Calculated properties

## a Si dangling bond (backed by two O and one Si) near the interface of SiO2 on Si0.75Ge0.25(110) strained to Si, 1.4 Å into the amorphous SiO2 from interface 1, total charge 0, reaction: Si-H + HCl → Si-Cl + H2
r2SCAN+rVV10 results
remark: one path at one site in one model; not checked against measurements
initial-state energy relative to the isolated neutral passivated site and gas-phase HCl: 0.03 eV
ETS − [E(neutral passivated site) + E(HCl, gas)]: 1.30 eV
ΔE_rxn (separated reactants → separated products): -0.65 eV

## Si dangling bond with two Si and one O back bonds near the Si(001)/HfSiO4 interface, 0.7 Å into the Si from interface 1, the upper (001) face of Si against HfSiO4, total charge 0, reaction: Si-H + HCl → Si-Cl + H2
HSE06 results
remark: one path at one site in one model; not checked against measurements
initial-state energy relative to the isolated neutral passivated site and gas-phase HCl: 1.22 eV
ETS − [E(neutral passivated site) + E(HCl, gas)]: 1.94 eV
ΔE_rxn (separated reactants → separated products): -0.31 eV